DFT results

crystal  symmetry  case  functional  result
NaRaP  Pnma  -  the RPA on a second structure type (on r²SCAN's orbitals)  relative total energy of the half-Heusler polymorph in the random-phase approximation 66 meV per atom; magnitude of the RPA total-energy difference relative to the half-Heusler phase 66 meV per atom
AsCdNa  P4/nmm  type: half-Heusler  the RPA on a second structure type (on r²SCAN's orbitals)  relative total energy of the half-Heusler polymorph in the random-phase approximation 29 meV per atom